Calculated properties

[r2SCAN+rVV10] cesium cerium plutonium selenide Cs₃CePu₂Se₆ [C2/m]: net magnetic moment μ = 0.92 μB/atom
[DFT-r2SCAN] Ta3WB4 [Pm]: tantalum 5d occupation number per atom = 4.0, centre of gravity of the occupied Ta 5d states with respect to the Fermi energy = -3.84 eV, tungsten 5d occupation number per atom = 4.9, centre of gravity of the occupied W 5d states with respect to the Fermi energy = -3.92 eV, boron 2p occupation number per atom = 2.5, centre of gravity of the occupied B 2p states with respect to the Fermi energy = -5.32 eV
[DFT-r2SCAN] intermetallic MoMnFe₄ [F4̄3m]: L* = 82, CIELAB a* = 1, b* value = 3, colour coordinate C* (CIELAB) = 3
[DFT-r2SCAN] intermetallic SrCa₄Ir [Immm]: ε_1 at 633 nm = -4.9, Im(ε) at 633 nm = 6.0
[DFT-r2SCAN] AlInCu₂Pd₂Zr₂ [P4̄m2]: indium 5s occupation number per atom = 1.1, centre of gravity of the occupied In 5s states with respect to the Fermi energy = -6.40 eV, indium 5p occupation number per atom = 2.6, centre of gravity of the occupied In 5p states with respect to the Fermi energy = -2.92 eV, aluminum 3p occupation number per atom = 2.6, centre of gravity of the occupied Al 3p states with respect to the Fermi energy = -2.97 eV
[r2SCAN+rVV10] lanthanum indium selenide La₅InSe₈ [I4̄]: effective mass of holes in the a–b plane = 0.62 m₀, hole effective mass along the c axis = 1.4 m₀
[DFT-r2SCAN] strontium iridium oxide Sr₆Ir₅O₁₅ [R32]: computed bandgap energy = 0.45 eV
[DFT-r2SCAN] intermetallic BaIr₂Ga₂ [Fddd]: volume per atom = 21.6 Å3/atom
[DFT-r2SCAN] intermetallic BaRh₂Ga₂ [Fddd]: G-modulus = 29.6 GPa, E-modulus = 79.2 GPa, Poisson's ratio σ = 0.34, theoretical density = 7.44 g/cc, bulk modulus = 75.7 GPa, A_U = 0.53
[DFT-r2SCAN] intermetallic Hf₂Ti₃Cu₂ [R3m]: Bader volume averaged over Hf sites = 17.6 Å^3, Bader volume averaged over Ti sites = 14.9 Å^3, Bader volume averaged over Cu sites = 19.3 Å^3
[DFT-r2SCAN] intermetallic Ca₃Pd₂Zn₃ [Cmcm]: Pd-site V_zz = -2.69 ×10²¹ V/m², η of the EFG at Pd = 0.74, abs(C_Q) for Pd = 43.0 MHz, Pd NQR frequency ν_NQR (highest line) = 11.9 MHz
[DFT-r2SCAN] VTiCP [P3̄m1]: Drude plasma energy ħΩ_p = 2.91 eV, r.m.s. Fermi speed = 3.83 ×10⁵ m/s, product of electrical resistivity ρ and carrier mean free path λ = 23.5 ×10⁻¹⁶ Ω m², lowest Drude plasma frequency = 2.88 eV, Drude plasma energy (maximum over directions) = 2.96 eV, resistivity–mean free path product along the best axis = 23.1 ×10⁻¹⁶ Ω m²